{"formula": "HfNi2Cu4Ga6", "sg": "Immm", "xc": "GGA-PBEsol", "elastic shear modulus [GPa]": 75, "E [GPa]": 191}
{"formula": "monoclinic Ir₁₆Sr₇LiO₄₈", "sg": "Cm, No. 8", "case": "(201̄) face", "xc": "r²SCAN", "surface energy σ [J/m²]": 0.75}